Calculated properties

r²SCAN+SOC gives Cu₄Zr₂Si₃Ge (Amm2) an E_mix (ref. ZrCu₂Si₂ and ZrCu₂Ge₂, both I4/mmm) of 2.371 meV per atom. DFT-PBEsol predicts that Cu2ZnSiS2Te2 (C2) has an average electron effective mass of 0.13 m0. DFT (r2SCAN) predicts that Ga₂InP₃ (I-4m2) (+1.2% biaxial strain in the (001) plane) has an atomic volume of 22 Å³/atom. DFT-PBEsol gives La2InGe (P4/mmm) an atomic volume of 27 Å³/atom. DFT (r2SCAN) predicts that AlAsO4 (I-4) (remark: without LO-TO splitting) has a highest Γ-point phonon frequency of 992 cm^-1. DFT-PBEsol gives ZnCdS₂ (P3m1) (-1% biaxial strain in the (0001) plane) (remark: doubtful) an εs of 9. DFT (LDA) predicts that Sn₂Pt₃Ti₃Si (P3m1) (remark: doubtful: it includes the strain energy of another functional's geometry) has an enthalpy of formation of -0.9 eV atom⁻¹. SOGGA gives BiSn₂In₂Sb (P-4m2) (remark: doubtful: the cell and its end members may not have kept one structure) an E_mix (ref. InSnBi and InSnSb, both F-43m) of -0.587 meV per atom.